Computed values

1. bare molybdenum(110), reaction [C4H9O3P]H* + MoCl5 → [C4H9O3P]MoCl4* + HCl at a full inhibitor layer of butylphosphonic acid (bound by BuPO3H2 → PC4H10O3* + ½ H2; 5.9 per nm²), less one molecule per cell,, 1.54 nm² periodic slab model: rev-vdW-DF2//r²SCAN+rVV10 (remark: not checked against measurements; from a constrained structure, not a true saddle; the reference layer relaxed to a lower form) transition-state level, with the zero of energy at the separated reactants 0.99 eV
2. amorphous WO3 with 4.1 OH per nm² (a model of tungsten's native oxide), reaction Ru(PhEt)(Et-chd) → Ru(PhEt)* + Et-chd (Ru(PhEt)(Et-chd) = (1-ethyl-1,4-cyclohexadiene)(ethylbenzene)ruthenium), 1.46 nm² cell: rev-vdW-DF2//r²SCAN+rVV10 (remark: r2SCAN+rVV10 missed its lab check on barriers; a lower path may exist; from a constrained structure, not a true saddle; may be too low, as electrons probably enter the slab's coarsely sampled conduction band; one patch of a glass that a learned potential made) transition-state level, with the zero of energy at the separated reactants 0.06 eV
3. a-Al2O3 with OH coverage of 7.2 nm⁻², C atom (in a molecule with no bond to the surface; bonded to H and 2 C; one of 2 alike) of intact adsorbed thiophene, θ = 0.90 nm⁻²: HSE06 ΔSCF on r²SCAN+rVV10 geometries (remark: not checked against measurements; one small patch, and a learned potential made the glass; the surface is metastable, as it has a lower form; a bond of the surface opens) core-level C 1s binding-energy shift (relative to C bonded to H and 2 C in gaseous thiophene) -0.84 eV
4. gaseous LaOF⁻, doublet, anion of: fluorooxolanthanum: ωB97X-D3(BJ) (remark: the ion may have a lower form) Hirshfeld charge on La 0.15 e, Hirshfeld charge on O -0.69 e, Hirshfeld charge on F -0.46 e, Hirshfeld atomic spin population of lanthanum 1.00, Hirshfeld atomic spin population of oxygen 0.00, Hirshfeld atomic spin population of fluorine 0.00